Simulation summary

Within r²SCAN, BaSiSr in Pnma is found to have a 44 component of the elastic stiffness tensor in Voigt notation of 7.0 GPa, a 55 component of the elastic stiffness tensor in Voigt notation of 13.3 GPa and a 66 component of the elastic stiffness tensor in Voigt notation of 17.8 GPa.
Within r²SCAN, Ca3IrSr in C2/m is found to have a 11 component of the elastic stiffness tensor in Voigt notation of 50.4 GPa, a 12 component of the elastic stiffness tensor in Voigt notation of 15.7 GPa, a 13 component of the elastic stiffness tensor in Voigt notation of 15.4 GPa, a 22 component of the elastic stiffness tensor in Voigt notation of 63.0 GPa, a 23 component of the elastic stiffness tensor in Voigt notation of 14.2 GPa and a 33 component of the elastic stiffness tensor in Voigt notation of 45.4 GPa.
Within r²SCAN, PPt8Sr2 in Amm2 is found to have a 11 component of the elastic stiffness tensor in Voigt notation of 275 GPa, a 12 component of the elastic stiffness tensor in Voigt notation of 124 GPa, a 13 component of the elastic stiffness tensor in Voigt notation of 121 GPa, a 22 component of the elastic stiffness tensor in Voigt notation of 203 GPa, a 23 component of the elastic stiffness tensor in Voigt notation of 112 GPa and a 33 component of the elastic stiffness tensor in Voigt notation of 236 GPa.
AsKMn in P4/nmm was studied in r²SCAN+rVV10, where its 11 component of the elastic stiffness tensor in Voigt notation equals 82.4 GPa, its 12 component of the elastic stiffness tensor in Voigt notation equals 5.9 GPa, its 13 component of the elastic stiffness tensor in Voigt notation equals 19.0 GPa, its 33 component of the elastic stiffness tensor in Voigt notation equals 46.8 GPa, its 44 component of the elastic stiffness tensor in Voigt notation equals 14.4 GPa and its 66 component of the elastic stiffness tensor in Voigt notation equals 32.1 GPa.
Within r²SCAN, K2NaTlO3 in P21/c is found to have a 46 component of the elastic stiffness tensor in Voigt notation of -3.4 GPa.
Within r²SCAN, Bi2TeTi8 in C2/m is found to have a 46 component of the elastic stiffness tensor in Voigt notation of 11.8 GPa.
Within r²SCAN, Ga5Mg2 in C2/m is found to have a 44 component of the elastic stiffness tensor in Voigt notation of 20.8 GPa, a 55 component of the elastic stiffness tensor in Voigt notation of 13.1 GPa, a 66 component of the elastic stiffness tensor in Voigt notation of 15.7 GPa, a 15 component of the elastic stiffness tensor in Voigt notation of 2.1 GPa, a 25 component of the elastic stiffness tensor in Voigt notation of -3.3 GPa and a 35 component of the elastic stiffness tensor in Voigt notation of 2.1 GPa.
Within r²SCAN, ordered Mg0.8Zn0.2O in C2/m is found to have a 11 component of the elastic stiffness tensor in Voigt notation of 357 GPa, a 12 component of the elastic stiffness tensor in Voigt notation of 67.9 GPa, a 13 component of the elastic stiffness tensor in Voigt notation of 88.2 GPa, a 22 component of the elastic stiffness tensor in Voigt notation of 346 GPa, a 23 component of the elastic stiffness tensor in Voigt notation of 99.4 GPa and a 33 component of the elastic stiffness tensor in Voigt notation of 328 GPa.
Within r²SCAN, Ca2N3Nb in C2/c is found to have a 44 component of the elastic stiffness tensor in Voigt notation of 92.2 GPa, a 55 component of the elastic stiffness tensor in Voigt notation of 115 GPa, a 66 component of the elastic stiffness tensor in Voigt notation of 91.6 GPa, a 15 component of the elastic stiffness tensor in Voigt notation of 7.0 GPa, a 25 component of the elastic stiffness tensor in Voigt notation of 6.0 GPa and a 35 component of the elastic stiffness tensor in Voigt notation of -15.7 GPa.
CaIn2Te4 in Cccm was studied in r²SCAN+rVV10, where its 11 component of the elastic stiffness tensor in Voigt notation equals 73.8 GPa, its 12 component of the elastic stiffness tensor in Voigt notation equals 16.8 GPa, its 13 component of the elastic stiffness tensor in Voigt notation equals 15.3 GPa, its 22 component of the elastic stiffness tensor in Voigt notation equals 46.7 GPa, its 23 component of the elastic stiffness tensor in Voigt notation equals 14.9 GPa and its 33 component of the elastic stiffness tensor in Voigt notation equals 53.6 GPa.
S2SnTe3Y6 in C2/m was studied in r²SCAN+rVV10, where its 46 component of the elastic stiffness tensor in Voigt notation equals 24.3 GPa.
Within r²SCAN, As2Mg2O5 in P-1 is found to have a 11 component of the elastic stiffness tensor in Voigt notation of 152 GPa, a 12 component of the elastic stiffness tensor in Voigt notation of 31.5 GPa, a 13 component of the elastic stiffness tensor in Voigt notation of 46.1 GPa, a 22 component of the elastic stiffness tensor in Voigt notation of 77.3 GPa, a 23 component of the elastic stiffness tensor in Voigt notation of 35.4 GPa and a 33 component of the elastic stiffness tensor in Voigt notation of 103 GPa.